Computed values

transition-state theory on HSE06-D3(BJ)//r2SCAN+rVV10 run on clean In0.5Ga0.5As(110) surface, etch step HF(g) → F (on 1 Ga) + H (on 1 As) (HF splitting its H-F bond, starting over Ga and As), A_cell = 1.46 nm² (remark: not checked against measurements; the alloy is an ordered stand-in) finished: log10 of the rate of crossing the barrier in s⁻¹ (from the gas at 1 Torr, per free site, 250 °C) = 4.5, log10 of the rate of crossing the barrier in s⁻¹ (from the gas at 1 Torr, per free site, 600 °C) = 3.9, log10 of the rate constant of crossing the barrier in s⁻¹ (from the adsorbed state, 25 °C) = 7.5, log10 of the rate constant of crossing the barrier in s⁻¹ (from the adsorbed state, 250 °C) = 9.6, log10 of the rate constant of crossing the barrier in s⁻¹ (from the adsorbed state, 600 °C) = 10.7
transition-state theory on rev-vdW-DF2//r2SCAN+rVV10 run on α-cristobalite SiO2(101) surface with 4.9 NH2 groups per nm², etch step (*O)3Si(OH) + H2O(g) → (*O)2Si(OH)2 + *OH (H2O breaking the Si-O back bond, with a neighbouring group of the surface as the proton's relay), A_cell = 1.63 nm² (remark: r2SCAN+rVV10 missed its lab check on barriers; a higher saddle may lie on the way; the surface is metastable, as it has a lower form) finished: log10 of the rate of crossing the barrier in s⁻¹ (from the gas at 1 Torr, per free site, 25 °C) = -18.3, log10 of the rate of crossing the barrier in s⁻¹ (from the gas at 1 Torr, per free site, 250 °C) = -9.7, log10 of the rate of crossing the barrier in s⁻¹ (from the gas at 1 Torr, per free site, 600 °C) = -5.0, log10 of the rate constant of crossing the barrier in s⁻¹ (from the adsorbed state, 25 °C) = -14.8, log10 of the rate constant of crossing the barrier in s⁻¹ (from the adsorbed state, 250 °C) = -3.0, log10 of the rate constant of crossing the barrier in s⁻¹ (from the adsorbed state, 600 °C) = 3.3
transition-state theory on HSE06-D3(BJ)//r2SCAN+rVV10 run on F/NH-terminated β-Si3N4(0001) (6.0 F/nm², 6.0 NH/nm²), etch step (*N)2SiF2 + CH3F(g) → (*N)SiF3 + *N(CH3) (CH3F breaking the Si-N back bond; once the site has reacted with 1 HF; the site also has a dative bond to *NH2), A_cell = 1.50 nm² (remark: r2SCAN+rVV10 missed its lab check on barriers) finished: log10 of the rate of crossing the barrier in s⁻¹ (from the gas at 1 Torr, per free site, 25 °C) = -41.0, log10 of the rate of crossing the barrier in s⁻¹ (from the gas at 1 Torr, per free site, 250 °C) = -22.9, log10 of the rate of crossing the barrier in s⁻¹ (from the gas at 1 Torr, per free site, 600 °C) = -13.0, log10 of the rate constant of crossing the barrier in s⁻¹ (from the adsorbed state, 25 °C) = -35.2, log10 of the rate constant of crossing the barrier in s⁻¹ (from the adsorbed state, 250 °C) = -15.8
transition-state theory on HSE06-D3(BJ)//r2SCAN+rVV10 run on bare InSb(110), reaction H2O(g) → OH* + H* (dissociative adsorption; OH goes to the In atom and H to the Sb atom) at two bonded surface atoms (bare In and bare Sb), in-plane supercell area 1.80 nm² (remark: r2SCAN+rVV10 missed its lab check on barriers) finished: log10 of the rate of crossing the barrier in s⁻¹ (from the gas at 1 Torr, per free site, 300 °C) = -5.7, log10 of the rate of crossing the barrier in s⁻¹ (from the gas at 1 Torr, per free site, 400 °C) = -4.4, log10 of the rate of crossing the barrier in s⁻¹ (from the gas at 1 Torr, per free site, 500 °C) = -3.4, log10 of the rate constant of crossing the barrier in s⁻¹ (from the adsorbed state, 300 °C) = -1.3, log10 of the rate constant of crossing the barrier in s⁻¹ (from the adsorbed state, 400 °C) = 0.8, log10 of the rate constant of crossing the barrier in s⁻¹ (from the adsorbed state, 500 °C) = 2.3
transition-state theory on RPBE//r2SCAN+rVV10 run on TiN(111), with a full layer of NH in the places of the next N, etch step *NH + HF(g) → F (on 1 Ti) + *NH-H (HF splitting its H-F bond), 0.93 nm² slab cell (remark: not checked against measurements; a lower path may exist; a surface atom is also pulled from its site) finished: log10 of the rate of crossing the barrier in s⁻¹ (from the gas at 1 Torr, per free site, 25 °C) = -11.2, log10 of the rate of crossing the barrier in s⁻¹ (from the gas at 1 Torr, per free site, 250 °C) = -5.3, log10 of the rate of crossing the barrier in s⁻¹ (from the gas at 1 Torr, per free site, 600 °C) = -2.2
transition-state theory on ωB97M-V//r2SCAN+rVV10 run on adsorbate-free rutile-type TiO2(110), ligand transfer O* + COCl2 → O-COCl* + Cl*, which hands Cl to a top Ti atom (originally bonded to 5 O), 1.15 nm² slab cell (remark: not checked against measurements; sensitive to the slab's thickness) finished: log10 of the rate of crossing the barrier in s⁻¹ (from the gas at 1 Torr, per free site, 150 °C) = 2.0, log10 of the rate of crossing the barrier in s⁻¹ (from the gas at 1 Torr, per free site, 250 °C) = 1.7, log10 of the rate of crossing the barrier in s⁻¹ (from the gas at 1 Torr, per free site, 350 °C) = 1.5, log10 of the rate constant of crossing the barrier in s⁻¹ (from the adsorbed state, 150 °C) = 3.6, log10 of the rate constant of crossing the barrier in s⁻¹ (from the adsorbed state, 250 °C) = 5.2, log10 of the rate constant of crossing the barrier in s⁻¹ (from the adsorbed state, 350 °C) = 6.3
transition-state theory on ωB97M-V//r2SCAN+rVV10 run on Si0.5Ge0.5(100) with OH on the Si end and H on the Ge end of every dimer, alternating sides along the dimer row, reaction O-H* + Si2Cl6 → O-Si(SiCl3)Cl2* + HCl (first ligand exchange; SiCl3 = trichlorosilyl), in-plane supercell area 1.22 nm² (remark: r2SCAN+rVV10 missed its lab check on barriers; one random arrangement of the alloy) finished: log10 of the rate of crossing the barrier in s⁻¹ (from the gas at 1 Torr, per free site, 100 °C) = -0.5, log10 of the rate of crossing the barrier in s⁻¹ (from the gas at 1 Torr, per free site, 200 °C) = -0.6, log10 of the rate of crossing the barrier in s⁻¹ (from the gas at 1 Torr, per free site, 300 °C) = -0.7, log10 of the rate of crossing the barrier in s⁻¹ (from the gas at 1 Torr, per free site, 400 °C) = -0.7, log10 of the rate constant of crossing the barrier in s⁻¹ (from the adsorbed state, 100 °C) = 3.8, log10 of the rate constant of crossing the barrier in s⁻¹ (from the adsorbed state, 200 °C) = 5.5
transition-state theory on rev-vdW-DF2//r2SCAN+rVV10 run on bare InP(110), etch step CH2F2(g) → CH2F (on 1 P) + F (on 1 In) (CH2F2 breaking its C-F bond), 1.47 nm² cell (remark: not checked against measurements) finished: log10 of the rate of crossing the barrier in s⁻¹ (from the gas at 1 Torr, per free site, 25 °C) = -8.0, log10 of the rate of crossing the barrier in s⁻¹ (from the gas at 1 Torr, per free site, 250 °C) = -3.9, log10 of the rate of crossing the barrier in s⁻¹ (from the gas at 1 Torr, per free site, 600 °C) = -1.4, log10 of the rate constant of crossing the barrier in s⁻¹ (from the adsorbed state, 25 °C) = -2.0, log10 of the rate constant of crossing the barrier in s⁻¹ (from the adsorbed state, 250 °C) = 3.8, log10 of the rate constant of crossing the barrier in s⁻¹ (from the adsorbed state, 600 °C) = 7.0
transition-state theory on HSE06-D3(BJ)//r2SCAN+rVV10 run on (111) surface of germanium with one H atop every top-layer Ge atom, etch step (*Ge)GeH2Cl + H(g) → *Ge• + GeH3Cl(g) (H• breaking the last Ge-Ge back bond), 1.25 nm² slab cell (remark: this method missed its lab check on barriers; semilocal DFT tends to lower or remove radicals' barriers) finished: log10 of the rate of crossing the barrier in s⁻¹ (from the gas at 1 Torr, per free site, 25 °C) = 2.0, log10 of the rate of crossing the barrier in s⁻¹ (from the gas at 1 Torr, per free site, 250 °C) = 3.4, log10 of the rate of crossing the barrier in s⁻¹ (from the gas at 1 Torr, per free site, 600 °C) = 4.1
transition-state theory on RPBE//r2SCAN+rVV10 run on bare amorphous HfO2, etch step SF6(g) → F (on 1 Hf) + SF5 (on 1 Hf and 1 O) (SF6 breaking its S-F bond), 1.19 nm² cell (remark: not checked against measurements; a lower path may exist; one patch of a glass that a learned potential made) finished: log10 of the rate of crossing the barrier in s⁻¹ (from the gas at 1 Torr, per free site, 25 °C) = -13.1, log10 of the rate of crossing the barrier in s⁻¹ (from the gas at 1 Torr, per free site, 250 °C) = -5.8, log10 of the rate of crossing the barrier in s⁻¹ (from the gas at 1 Torr, per free site, 600 °C) = -1.7
transition-state theory on rev-vdW-DF2//r2SCAN+rVV10 run on otherwise clean InN(10-10), reaction H2(g) + C2H5* → H* + C2H6(g) (exchange with a surface group; the molecule's H atom bonds to the surface group's C atom, and the rest of the molecule stays on the surface) at a surface In atom, a neighbouring N bears H, 1.61 nm² cell (remark: not checked against measurements) finished: log10 of the rate of crossing the barrier in s⁻¹ (from the gas at 1 Torr, per free site, 400 °C) = -3.8, log10 of the rate of crossing the barrier in s⁻¹ (from the gas at 1 Torr, per free site, 550 °C) = -2.4, log10 of the rate of crossing the barrier in s⁻¹ (from the gas at 1 Torr, per free site, 700 °C) = -1.4
transition-state theory on rev-vdW-DF2//r2SCAN+rVV10 run on bare a-Al2O3, etch step CH2F2(g) → CH2F (on 1 Al and 1 O) + F (on 1 Al) (CH2F2 breaking its C-F bond), A_cell = 1.11 nm² (remark: not checked against measurements; one patch of a glass that a learned potential made) finished: log10 of the rate of crossing the barrier in s⁻¹ (from the gas at 1 Torr, per free site, 25 °C) = -2.8, log10 of the rate of crossing the barrier in s⁻¹ (from the gas at 1 Torr, per free site, 250 °C) = -0.9, log10 of the rate of crossing the barrier in s⁻¹ (from the gas at 1 Torr, per free site, 600 °C) = 0.4, log10 of the rate constant of crossing the barrier in s⁻¹ (from the adsorbed state, 25 °C) = -2.1, log10 of the rate constant of crossing the barrier in s⁻¹ (from the adsorbed state, 250 °C) = 4.2, log10 of the rate constant of crossing the barrier in s⁻¹ (from the adsorbed state, 600 °C) = 7.6
transition-state theory on HSE06-D3(BJ)//r2SCAN+rVV10 run on hydrogen-covered AlN(000-1), reaction GaCH3(g) + H* → GaH(CH3)* (insertion in a surface bond) at a surface N atom, three-quarters of the surface atoms H-terminated, A = 1.00 nm² per cell (remark: not checked against measurements) finished: log10 of the rate of crossing the barrier in s⁻¹ (from the gas at 1 Torr, per free site, 1100 °C) = 3.2, log10 of the rate of crossing the barrier in s⁻¹ (from the gas at 1 Torr, per free site, 1350 °C) = 3.2, log10 of the rate of crossing the barrier in s⁻¹ (from the gas at 1 Torr, per free site, 1600 °C) = 3.2, log10 of the rate constant of crossing the barrier in s⁻¹ (from the adsorbed state, 1100 °C) = 9.2, log10 of the rate constant of crossing the barrier in s⁻¹ (from the adsorbed state, 1350 °C) = 9.8, log10 of the rate constant of crossing the barrier in s⁻¹ (from the adsorbed state, 1600 °C) = 10.3
transition-state theory on ωB97M-V//r2SCAN+rVV10 run on β-ZrF4(100), ligand transfer F* + SiCl3(CH3) → Cl* + SiFCl2(CH3), which hands Cl to a top Zr atom (originally bonded to 6 F), 1.54 nm² cell (remark: r2SCAN+rVV10 missed its lab check on barriers) finished: log10 of the rate of crossing the barrier in s⁻¹ (from the gas at 1 Torr, per free site, 150 °C) = -3.2, log10 of the rate of crossing the barrier in s⁻¹ (from the gas at 1 Torr, per free site, 250 °C) = -2.6, log10 of the rate of crossing the barrier in s⁻¹ (from the gas at 1 Torr, per free site, 350 °C) = -2.2, log10 of the rate constant of crossing the barrier in s⁻¹ (from the adsorbed state, 150 °C) = 1.1, log10 of the rate constant of crossing the barrier in s⁻¹ (from the adsorbed state, 250 °C) = 3.2, log10 of the rate constant of crossing the barrier in s⁻¹ (from the adsorbed state, 350 °C) = 4.5
transition-state theory on rev-vdW-DF2//r2SCAN+rVV10 run on (11-20)-oriented 4H-SiC with its surface capped by H atoms, reaction NH3(g) + H* → NH2* + H2(g) (exchange with a surface group; the two bonds swap partners) at a surface Si atom, A_cell = 1.07 nm² (remark: not checked against measurements) finished: log10 of the rate of crossing the barrier in s⁻¹ (from the gas at 1 Torr, per free site, 1100 °C) = -4.4, log10 of the rate of crossing the barrier in s⁻¹ (from the gas at 1 Torr, per free site, 1350 °C) = -3.1, log10 of the rate of crossing the barrier in s⁻¹ (from the gas at 1 Torr, per free site, 1600 °C) = -2.2
transition-state theory on r2SCAN+rVV10 run on amorphous InGaZnO4 with 6.9 OH per nm², reaction O-H* + SiHCl3 → O-SiHCl2* + HCl (first ligand exchange), 1.16 nm² cell (remark: this method missed its lab check on barriers; a higher saddle may lie on the way; one patch of a glass that a learned potential made) finished: log10 of the rate of crossing the barrier in s⁻¹ (from the gas at 1 Torr, per free site, 300 °C) = 3.0, log10 of the rate of crossing the barrier in s⁻¹ (from the gas at 1 Torr, per free site, 400 °C) = 2.7
transition-state theory on HSE06-D3(BJ)//r2SCAN+rVV10 run on otherwise H-covered diamond(001)-2×1, reaction H(g) + SiH2Cl* → SiH2* + HCl(g) (abstraction by a radical) at a surface C atom, with an H-terminated C neighbour, 1.01 nm² supercell (remark: r2SCAN+rVV10 missed its lab check on barriers) finished: log10 of the rate of crossing the barrier in s⁻¹ (from the gas at 1 Torr, per free site, 700 °C) = 2.2, log10 of the rate of crossing the barrier in s⁻¹ (from the gas at 1 Torr, per free site, 900 °C) = 2.8, log10 of the rate of crossing the barrier in s⁻¹ (from the gas at 1 Torr, per free site, 1100 °C) = 3.2
transition-state theory on RPBE//r2SCAN+rVV10 run on hydroxylated wz-ZnO(0001) with 5.6 bridging OH per nm², reaction O-SnI3* + H2O → O-SnI2(OH)* + HI (co-reactant's ligand exchange; following O-H* + SnI4 → O-SnI3* + HI; the grafted Sn is bonded to two O of the surface; one surface proton has also moved), in-plane supercell area 1.08 nm² (remark: r2SCAN+rVV10 missed its lab check on barriers; other bonds change too; the barrier may be largely the molecule's release from another site; the polar slab has an unscreened field; the saddle may be that of another motion) finished: log10 of the rate of crossing the barrier in s⁻¹ (from the gas at 1 Torr, per free site, 300 °C) = -14.7, log10 of the rate of crossing the barrier in s⁻¹ (from the gas at 1 Torr, per free site, 400 °C) = -12.2, log10 of the rate constant of crossing the barrier in s⁻¹ (from the adsorbed state, 100 °C) = -20.6, log10 of the rate constant of crossing the barrier in s⁻¹ (from the adsorbed state, 200 °C) = -13.4, log10 of the rate constant of crossing the barrier in s⁻¹ (from the adsorbed state, 300 °C) = -8.7, log10 of the rate constant of crossing the barrier in s⁻¹ (from the adsorbed state, 400 °C) = -5.3
transition-state theory on rev-vdW-DF2//r2SCAN+rVV10 run on Si(100)-(2×1), with one H on each dimer atom, etch step H2O2(g) → H2O (near the surface, with no covalent bond to it) + O (on the site's neighbour Si and a further Si), with the surface's Si-Si parted (the first reaction of H2O2 near the C-Si back bond of (*Si)2(*SiH)CH; C in place of the reacting Si atom), 1.18 nm² cell (remark: r2SCAN+rVV10 missed its lab check on barriers; another bond may react more easily) finished: log10 of the rate of crossing the barrier in s⁻¹ (from the gas at 1 Torr, per free site, 25 °C) = 1.5, log10 of the rate of crossing the barrier in s⁻¹ (from the gas at 1 Torr, per free site, 250 °C) = 1.9, log10 of the rate of crossing the barrier in s⁻¹ (from the gas at 1 Torr, per free site, 600 °C) = 2.4, log10 of the rate constant of crossing the barrier in s⁻¹ (from the adsorbed state, 25 °C) = 5.8, log10 of the rate constant of crossing the barrier in s⁻¹ (from the adsorbed state, 250 °C) = 8.5, log10 of the rate constant of crossing the barrier in s⁻¹ (from the adsorbed state, 600 °C) = 9.9
transition-state theory on ωB97M-V//r2SCAN+rVV10 run on amorphous Si2N2O with 1.7 NH2, 3.4 OH and 3.4 NH per nm², etch step (*NH)2(*O)SiF + HF(g) → (*NH)(*O)SiF2 + *NH2 (HF breaking the Si-N back bond, with a neighbouring group of the surface as the proton's relay), at a site where one Si atom starts bonded to F at 1.59, O at 1.64, N at 1.69, N at 1.71 Å, 1.18 nm² cell (remark: r2SCAN+rVV10 missed its lab check on barriers; its edge-sharing tetrahedra may be unusually reactive; one patch of a glass that a learned potential made; one site of one small amorphous model; the surface is metastable, as it has a lower form; this method's largest rise lies between other states) finished: log10 of the rate of crossing the barrier in s⁻¹ (from the gas at 1 Torr, per free site, 250 °C) = -2.2, log10 of the rate of crossing the barrier in s⁻¹ (from the gas at 1 Torr, per free site, 600 °C) = -0.6, log10 of the rate constant of crossing the barrier in s⁻¹ (from the adsorbed state, 25 °C) = -8.3, log10 of the rate constant of crossing the barrier in s⁻¹ (from the adsorbed state, 250 °C) = 0.6, log10 of the rate constant of crossing the barrier in s⁻¹ (from the adsorbed state, 600 °C) = 5.3
transition-state theory on rev-vdW-DF2//r2SCAN+rVV10 run on GaN(0001) with H background coverage around the reaction site, reaction GeH4(g) + NH2* → NH(GeH3)* + H2(g) (exchange with a surface group; the two bonds swap partners) at a surface Ga atom, fractional H surface coverage 0.75, Ga-H at a neighbouring site, slab supercell with 1.05 nm² surface area per side (remark: not checked against measurements; the surface rearranged as it relaxed) finished: log10 of the rate of crossing the barrier in s⁻¹ (from the gas at 1 Torr, per free site, 700 °C) = 2.1, log10 of the rate of crossing the barrier in s⁻¹ (from the gas at 1 Torr, per free site, 900 °C) = 2.3, log10 of the rate of crossing the barrier in s⁻¹ (from the gas at 1 Torr, per free site, 1100 °C) = 2.4, log10 of the rate constant of crossing the barrier in s⁻¹ (from an intermediate, 700 °C) = 6.8, log10 of the rate constant of crossing the barrier in s⁻¹ (from an intermediate, 900 °C) = 7.8, log10 of the rate constant of crossing the barrier in s⁻¹ (from an intermediate, 1100 °C) = 8.5
transition-state theory on HSE06-D3(BJ)//r2SCAN+rVV10 run on fluorinated monoclinic ZrO2(-111), with 18.0 F per nm², ligand transfer F* + B(CH3)3 → CH3* + BF(CH3)2, which hands CH3 to a top Zr atom (originally bonded to 5 F and 3 O), 1.33 nm² cell (remark: r2SCAN+rVV10 missed its lab check on barriers; the starting site has a lower form; the surface is metastable, as it has a lower form) finished: log10 of the rate of crossing the barrier in s⁻¹ (from the gas at 1 Torr, per free site, 150 °C) = -11.6, log10 of the rate of crossing the barrier in s⁻¹ (from the gas at 1 Torr, per free site, 250 °C) = -9.5, log10 of the rate of crossing the barrier in s⁻¹ (from the gas at 1 Torr, per free site, 350 °C) = -8.0, log10 of the rate constant of crossing the barrier in s⁻¹ (from the adsorbed state, 150 °C) = -5.3, log10 of the rate constant of crossing the barrier in s⁻¹ (from the adsorbed state, 250 °C) = -2.4, log10 of the rate constant of crossing the barrier in s⁻¹ (from the adsorbed state, 350 °C) = -0.4
transition-state theory on rev-vdW-DF2//r2SCAN+rVV10 run on amorphous form of AlF3, ligand transfer F* + B(CH3)3 → CH3* + BF(CH3)2, which hands CH3 to a top Al atom (originally bonded to 5 F), 1.39 nm² slab cell (remark: r2SCAN+rVV10 missed its lab check on barriers; a higher saddle may lie on the way; one site of one small amorphous model) finished: log10 of the rate of crossing the barrier in s⁻¹ (from the gas at 1 Torr, per free site, 150 °C) = -6.4, log10 of the rate of crossing the barrier in s⁻¹ (from the gas at 1 Torr, per free site, 250 °C) = -5.2, log10 of the rate of crossing the barrier in s⁻¹ (from the gas at 1 Torr, per free site, 350 °C) = -4.3, log10 of the rate constant of crossing the barrier in s⁻¹ (from the adsorbed state, 150 °C) = 0.8, log10 of the rate constant of crossing the barrier in s⁻¹ (from the adsorbed state, 250 °C) = 2.9, log10 of the rate constant of crossing the barrier in s⁻¹ (from the adsorbed state, 350 °C) = 4.4
transition-state theory on rev-vdW-DF2//r2SCAN+rVV10 run on clean Cu(111), reaction N2H4 → NHNH2* + H* (dissociative adsorption), in-plane supercell area 0.88 nm² (remark: r2SCAN+rVV10 missed its lab check on barriers) finished: log10 of the rate of crossing the barrier in s⁻¹ (from the gas at 1 Torr, per free site, 100 °C) = -3.3, log10 of the rate of crossing the barrier in s⁻¹ (from the gas at 1 Torr, per free site, 200 °C) = -2.3, log10 of the rate of crossing the barrier in s⁻¹ (from the gas at 1 Torr, per free site, 300 °C) = -1.6, log10 of the rate of crossing the barrier in s⁻¹ (from the gas at 1 Torr, per free site, 400 °C) = -1.0, log10 of the rate constant of crossing the barrier in s⁻¹ (from the adsorbed state, 100 °C) = -0.9, log10 of the rate constant of crossing the barrier in s⁻¹ (from the adsorbed state, 200 °C) = 2.0